Computed values

We ran PBE0-D3(BJ)/SMD//B3LYP-D4 on the aqueous cleavage of the Si-N bond of SiF3-NHCH3 (a cluster model of SiCN) by OH⁻ (3 further explicit waters, etchant at 1 mol/L, a second alternative to the lowest path found, associative path) (remark: this method missed its lab check; ωB97M-V's Si-N barriers are far below those from measured etch rates) and found that its Gibbs free energy of activation ΔG‡ at 25 °C for the greatest climb from the reactants or any previously reached minimum is 41.3 kJ/mol.
We ran RPBE//rev-vdW-DF2 on the elementary reaction Ta(CH3O)5(NH2)* + H* → Ta(CH3O)4(NH2)* + CH3OH* on ε-TaN(10-11) with N termination (remark: this method puts whole depositions too far uphill; a bond is so stretched that an adsorbate may be little more than its pieces) and found that its reaction energy with each species adsorbed separately is -0.48 eV.
When the reaction S-S + CH3OH → S-OCH3 + H-S of one molecule with one S-S bond in a-GeS2 (d(S–S) = 2.05 Å for a single typical bond, attacked S: 1 S, 1 Ge, leaving S: 1 S, 1 Ge, 93° to the bond) is calculated with PBE0-D3(BJ) on r2SCAN+rVV10 geometries (remark: barely checked against measurements; a learned potential made the glass; probably about 0.2 eV too low, to judge by coupled cluster on molecules; the highest of 2 saddles), the transition-state energy relative to the gas-phase molecule and pristine glass is 2.47 eV and the activation energy relative to the molecule's lowest-energy state next to the bond is 2.78 eV.
We ran PBEsol on HSE06 geometries on the point defect Mn_i in germanium (at the measured lattice, charge +2, spin 5/2, about Td symmetry, nucleus: Mn with 10 Ge at 2.57 to 2.88 Å, part of the defect and with the most spin) (remark: not checked against measurements) and found that its manganese-55 quadrupolar coupling constant is 0.00 MHz.
We ran LC-ωPBE-D3(BJ)/SMD//B3LYP-D4 with no outer waters on the displacement of 3 H2O from [Zn(H2O)6]²⁺(aq) by C5H7NO4²⁻(aq) to form [Zn(C5H7NO4)(H2O)3](aq) (ligand, in any protonation state: L-glutamate) (remark: the same calculation in ωB97M-V/SMD missed its lab check; the method's mean absolute error on like measurements is 10.4 log units) and found that its base-10 logarithm of the binding constant K at 25 °C is 19.5.
We ran HISS on a Ga vacancy near the interface between HfO2 and GaN(0001) (4.2-Å depth in GaN relative to interface 2, (000-1) (N-polar) GaN face adjoining HfO2, bonded to 4 N atoms) (remark: one site in one model; a metastable level in HSE06; the defect moves or rebonds away from this site; includes a wider rearrangement of the stack; the same calculation in HSE06 missed its lab check) and found that its defect transition level (+3/+2) above EV of GaN is 1.98 eV and its defect transition level (+3/0) above EV of GaN is 1.67 eV.
We ran RPBE//rev-vdW-DF2 on the reaction H2* → 2 H* on Ru(10-15) precovered with 1.8 chd per nm² (1.69 nm² cell, chd: 1,3-cyclohexadiene) (remark: not checked against measurements; an adsorbed state may be short-lived; it may split as it lands) and found that its reaction energy with each species adsorbed separately is -0.65 eV.
We ran harmonic transition-state theory on rev-vdW-DF2 on HCOOH* → HCO* + OH* on CO-precovered Ir(111) (3.9 CO/nm²) (periodic surface cell of 1.03 square nanometres) (remark: this method missed its lab check on clean surfaces' barriers; any barrier to entering the layer is left out) and found that its log10 of the reactive uptake coefficient at 300 °C, excluding site blocking by the layer is -3.3.